DFT results

compound & system & method & remark & result \\
\hline
rupture of the silicon–silicon bond in a Si(OH)$_{3}$-SiH$_{3}$ cluster representing silicon by HF together with acetic acid in aqueous medium & 3 additional explicit water molecules, 1 M preassociated etchant, associative pathway & LC-ωPBE-D3(BJ)/SMD//B3LYP-D4 & this method missed its lab check & ΔG of the reactant complex vs. separated reactants (25 °C) 16.0 kJ/mol; ΔG$_{TS1}$ relative to the sum of the isolated reactants (Si–F bond making, T = 25 °C) 53.9 kJ/mol; ΔG(separated reactants → intermediate adduct) at 25 °C 41.8 kJ/mol; Gibbs energy ΔG of the second TS (silicon–silicon bond cleavage and hydrogen transfer) relative to the separate reactants at 25 °C 87.4 kJ/mol; relative Gibbs energy of the post-reaction complex (25 °C, separated reactants as zero) -107.6 kJ/mol \\
SiO2 on the polar faces of 4H-SiC & added F atom (bonded to 1 Si at 1.57 Å; 3.3 Å into the amorphous SiO2 from the interface at the Si face (0001) of 4H-SiC) at an O dangling bond (backed by one Si) with F in place of the O (charge 0; 3.3 Å into the amorphous SiO2 from the interface at the Si face (0001) of 4H-SiC) in a stack & HSE06 ΔSCF & atoms' shifts narrowly missed their lab check; one small model of the interface & F 1s core-electron binding energy (CEBE) from the 4H-SiC VBM, with one-line calibration to experiment 684.77 eV \\
Zr-doped InGaZnO$_{4}$ (R3m, 11.1% of Zn sites substituted, 1.4×10²¹ cm⁻³) & non-SOC calculation, crystal with distinct Ga and Zn layers, ordered array of charge-neutral dopants, undoped lattice constants from r2SCAN & HSE06 on r2SCAN geometries & not checked against measurements & dopant-induced energy shift of the lowest-lying state split from the valence-band edge -0.634 eV; weight of the lowest split VBM level in the spectral function 8 %; doping-induced shift of the second-lowest sublevel of the split valence band edge -0.193 eV; Bloch spectral weight of the second level of the split VBM in order of increasing energy 56 % \\
substrate-free film of 2 cation layers cut parallel to (0001) from a wurtzite-type AlN crystal (P63mc) & bare, faces named by its polarization as cut & r2SCAN+rVV10 & this method missed its lab check; the film left that phase as it relaxed, and what it became depends on the search & cation layer 1–2 spacing change vs. bulk (layer 1 at the positive polar face) -17.8 % \\
amorphous InGaZnO4 with 6.9 OH per nm² & C atom (in C2H6Al; bonded to 3 H and Al; one of 2 alike) of reacted AlMe3 (split into C2H6Al (on O) and CH3 (on Ga)), coverage 0.86 per nm² & PBEsol ΔSCF on r2SCAN+rVV10 geometries & not checked against measurements; one small patch, and a learned potential made the glass; the surface is metastable, as it has a lower form; other products may be lower & C 1s core-level shift (CLS) referenced to C coordinated by 3 H and Al in the free AlMe3 molecule -1.30 eV \\
β-silicon nitride & substitutional gallium impurity at the silicon site, net spin moment: 1 μB for charge 0, 0 μB for charge -1 & r2SCAN + one-dimensional multiphonon theory with HSE06 coupling & from an extrapolated curve; near or past the s-wave limit, so it only shows fast capture; such values missed their lab check badly, and real capture can be far faster & direct non-radiative multiphonon capture cross-section for holes at 300 K, defect initially in charge state -1 5.7e-14 cm² \\
monoclinic hafnium oxide & substitutional tantalum impurity at the hafnium site, net spin moment: 1 μB for charge 0, 2 μB for charge -1 & r²SCAN & such energies were too low in their lab check & vertical photoionization energy for electron emission from charge state -1 0.97 eV \\
cubic diamond (carbon) & defect pair of an arsenic substitutional and a magnesium substitutional, most stable configuration of each charge state & HSE & - & donor level (+/0) above E$_{v}$ 2.42 eV; dε(+1/0)/dP, referenced to the VBM 9 meV/GPa; pressure coefficient of E$_{C}$ − ε(+1/0) -4 meV/GPa \\
a-InZnO (In:Zn = 1:3) & O atom (bonded to 2 In and 2 Zn; 3.74 Å from the defect) at interstitial H (charge +1; as a hydroxyl; nearest metals Zn at 2.1 Å, Zn at 2.4 Å, In at 2.6 Å, In at 2.7 Å and Zn at 2.7 Å) & r²SCAN & such values missed their lab check; a learned potential made the glass; includes a lasting rearrangement of the glass & ¹⁷O QCC (C_Q) 3.42 MHz; electric field gradient asymmetry parameter 0.53 \\
clean (0001) facet of Ru & (benzene)(1,3-cyclohexadiene)ruthenium adsorbed on a full inhibitor layer of acetylacetone (enol) (bound by Hacac → C5H7O2* + ½ H2; 2.5 per nm²), 1.57 nm² periodic slab model & transition-state theory on optB88-vdW//r2SCAN+rVV10 & not checked against measurements; with estimated vibrations & Arrhenius E$_{a}$ for molecular desorption at 250 °C 0.91 eV; log10 k$_{des}$ (k$_{des}$ in s⁻¹) for desorption of the intact molecule at 150 °C 7.1; log10 k$_{des}$ (k$_{des}$ in s⁻¹) for desorption of the intact molecule at 250 °C 9.2; log10 k$_{des}$ (k$_{des}$ in s⁻¹) for desorption of the intact molecule at 350 °C 10.5 \\
aqueous species VO$_{2}$(C$_{2}$H$_{4}$O$_{2}$)(H$_{2}$O)$_{3}$⁺ & octahedral, singlet, ligand bound by 1 carboxyl O, protonated at carboxyl O; ligand, in any protonation state: acetate & ωB97M-V/SMD//B3LYP-D4 with 12 explicit outer waters & - & summed IAO partial charge of the outer waters 0.44 e \\
a-SiO$_{2}$ with a surface OH coverage of 4.1 per nm² & reaction O-H* + Ru(dmpd)2 → O-Ru(dmpd)* + Hdmpd (Ru(dmpd)2 = bis(2,4-dimethylpentadienyl)ruthenium) at a full inhibitor layer of acetic acid (bound by AcOH + OH* → C2H3O2* + H2O; 3.4 per nm²), supercell area 1.45 nm², p$_{gas}$ = 10 Pa & transition-state theory on ωB97M-V//r2SCAN+rVV10 & not checked against measurements; from a constrained structure, not a true saddle; one patch of a glass that a learned potential made; the slab has a lower form; with estimated vibrations & activation energy for reaction out of the adsorbed state from the Arrhenius equation at 250 °C 1.45 eV; lg(k/s⁻¹) for the reaction starting from the adsorbed state, 250 °C -0.4; base-10 logarithm of the reverse rate coefficient in s⁻¹ at 250 °C 9.4; decadic logarithm of the reaction probability per incident molecule at 250 °C -12.1 \\